DFT results

Within vdW-DF3-opt1, Ba3ZrTi2O9 (space group Cmmm, no. 65) (P = 6 GPa) is found to have a mean electron mass of 0.60 electron masses.
La2PtAuGa4Al8 (space group I4/mmm, no. 139) was studied in PET-OMat-S (machine-learned potential), where its shear modulus (Hill average) equals 36.80 GPa, its Young's modulus (Hill average) equals 96.52 GPa, its elastic constant C11 equals 131.4 GPa, its elastic constant C12 equals 54.51 GPa, its elastic constant C13 equals 72.12 GPa and its elastic constant C33 equals 108.3 GPa.
HgPbZnCdS4 (space group Cm, no. 8) was studied in BEEF-vdW, where its mean electron mass equals 0.35 electron masses.
Within rev-vdW-DF2, InTe2 (space group P-3m1) is found to have an elastic Debye temperature of 164.8 K.
Within DFT-PBEsol, Ba2SrCl6 (space group P-62m, no. 189) (fixed Ba2SrBr6 cell) is found to have a hole mass (harmonic mean over directions) of 1.427 m_e, an elastic constant C11 of 7.55 GPa, an elastic constant C12 of 38.02 GPa, an elastic constant C13 of 10.01 GPa and an elastic constant C33 of 30.50 GPa.
Within DFT-r2SCAN, Cu2HgGeSeTe3 (space group Cm, no. 8) ((001) plane strained biaxially by +2.4%) is found to have a volume of 28 Å³ per atom.
Fe3N2 (space group I4/mmm, no. 139) (ferromagnetically ordered) was studied in vdW-DF, where its density of states within about 0.4 eV of the Fermi level equals 0.885 states/eV per atom, its spin polarisation near the Fermi level equals -21.77 % and its largest spin moment on one atom equals 2.506 μB.
CoPtPd2Si4 (space group Pm, no. 6) was studied in DFT-r2SCAN, where its energy of formation equals -0.5 eV per atom.